Calculated properties

CoAl3 (Pm-3m), -1.2% uniaxial strain along [111] | SCAN | density of states N(E) averaged over approximately E_F ± 0.2 eV: 0.337 states/eV per atom
TaNbCN (P4/mmm), +2.4% biaxial strain in the (001) plane | PBEsol | density of states N(E) averaged over approximately E_F ± 0.2 eV: 0.409 states/eV per atom | mean Fermi speed: 8.650 10⁵ m/s | energy relative to the unstrained structure: 29.79 meV per atom | avg. in-plane stress (+ = tension): 17.59 GPa
tantalum monophosphide (P-6m2, #187), -1.2% (0001) biaxial strain | r²SCAN | density of states N(E) averaged over approximately E_F ± 0.2 eV: 0.130 states/eV per atom | energy relative to the unstrained structure: 4.837 meV per atom | avg. in-plane stress (+ = tension): -4.034 GPa
Fe₄CoO₅ (I4/mmm, #139) | AM05 | density of states N(E) averaged over approximately E_F ± 0.2 eV: 0.714 states/eV per atom | spin polarisation in the vicinity of the Fermi level: -93.24 % | largest local magnetic moment (spin contribution): 3.687 Bohr magnetons
CoPdNi₂ (Pmm2, #25), -2.4% (010) biaxial strain | PBEsol | density of states N(E) averaged over approximately E_F ± 0.2 eV: 1.361 states/eV per atom | mean Fermi speed: 2.287 10⁵ m/s | spin polarisation in the vicinity of the Fermi level: -77.89 % | largest local magnetic moment (spin contribution): 1.769 Bohr magnetons | avg. in-plane stress (+ = tension): -10.84 GPa
NbW6 (C2/m), +3% biaxial strain in the (001) plane | LAK | density of states N(E) averaged over approximately E_F ± 0.2 eV: 0.326 states/eV per atom
rock-salt tantalum(IV) carbide, uniaxially strained by +2% along [111] | rev-vdW-DF2 | density of states N(E) averaged over approximately E_F ± 0.2 eV: 0.324 states/eV per atom | mean Fermi speed: 9.307 10⁵ m/s | energy relative to the unstrained structure: 5.560 meV per atom | uniaxial tensile stress (negative in compression): 8.267 GPa
KRuMnAs2 (I-4m2) | PBE | density of states N(E) averaged over approximately E_F ± 0.2 eV: 0.473 states/eV per atom | spin polarisation in the vicinity of the Fermi level: -48.23 % | largest local magnetic moment (spin contribution): 2.612 Bohr magnetons
Ti₂BiAlO₆ (P4/mmm, #123), under 10 GPa | BLYP | density of states N(E) averaged over approximately E_F ± 0.2 eV: 0.098 states/eV per atom
HfZr₄CN₄ (Imm2, #44), sheared by +1.5% between the [100] and [001] axes | LDA | density of states N(E) averaged over approximately E_F ± 0.2 eV: 0.305 states/eV per atom
gallium monoarsenide (P6₃/mmc, #194) | r²SCAN | density of states N(E) averaged over approximately E_F ± 0.2 eV: 0.397 states/eV per atom | mean Fermi speed: 7.638 10⁵ m/s | energy difference ΔE with respect to the zincblende phase: 438.2 meV per atom
InLiO (P4/mmm) | RPBE | density of states N(E) averaged over approximately E_F ± 0.2 eV: 0.166 states/eV per atom | mean Fermi speed: 7.277 10⁵ m/s
Ti3InN4 (Pm-3m) | r²SCAN | density of states N(E) averaged over approximately E_F ± 0.2 eV: 0.463 states/eV per atom
TiFeO₃ (Cmcm, #63) | PBE | density of states N(E) averaged over approximately E_F ± 0.2 eV: 0.418 states/eV per atom | spin polarisation in the vicinity of the Fermi level: -99.52 % | largest local magnetic moment (spin contribution): 3.467 Bohr magnetons [experimental value: TiFeO3 (R-3): ordered moment 4 μB (for Fe, approximate, neutron diffraction)]
WRhCd₂ (Fm-3m, #225), constrained to the MnRhCd₂ lattice | r²SCAN | density of states N(E) averaged over approximately E_F ± 0.2 eV: 1.969 states/eV per atom | mean Fermi speed: 1.507 10⁵ m/s
TaWO₄ (Cmmm, #65) | WC | density of states N(E) averaged over approximately E_F ± 0.2 eV: 0.445 states/eV per atom
ZrTaSe4, sheet | PBE | density of states N(E) averaged over approximately E_F ± 0.2 eV: 0.376 states/eV per atom
CrTaSe₄, nanosheet, uniaxial strain of -0.8% parallel to the shortest primitive vector | optB88-vdW | density of states N(E) averaged over approximately E_F ± 0.2 eV: 0.341 states/eV per atom | spin polarisation in the vicinity of the Fermi level: 4.95 % | largest local magnetic moment (spin contribution): 2.505 Bohr magnetons
RuSi₂ (Fm-3m, #225), constrained to the NiSi₂ lattice | PBEsol | density of states N(E) averaged over approximately E_F ± 0.2 eV: 0.610 states/eV per atom | mean Fermi speed: 6.447 10⁵ m/s | elastic modulus C11: 292.1 GPa | elastic modulus C12: 324.2 GPa | elastic modulus C44: -30.48 GPa
Cd2SeTe (R-3m) | PBEsol | density of states N(E) averaged over approximately E_F ± 0.2 eV: 0.309 states/eV per atom | mean Fermi speed: 4.919 10⁵ m/s
SrHfTe₆, nanosheet, under an in-plane biaxial strain of +2% | r²SCAN | density of states N(E) averaged over approximately E_F ± 0.2 eV: 0.391 states/eV per atom
Nb₂W₂Mo (Cm, #8), +3% biaxial strain in (001), no Poisson relaxation | PBEsol | density of states N(E) averaged over approximately E_F ± 0.2 eV: 0.538 states/eV per atom | energy relative to the unstrained structure: 47.59 meV per atom | avg. in-plane stress (+ = tension): 14.87 GPa
vanadium(IV) selenide (P-3m1, #164) | LDA (remark: not the ground state) | density of states N(E) averaged over approximately E_F ± 0.2 eV: 0.745 states/eV per atom | mean Fermi speed: 3.293 10⁵ m/s | largest local magnetic moment (spin contribution): 0.002 Bohr magnetons
SnGe2 (P-3m1) | LAK (remark: doubtful) | density of states N(E) averaged over approximately E_F ± 0.2 eV: 0.031 states/eV per atom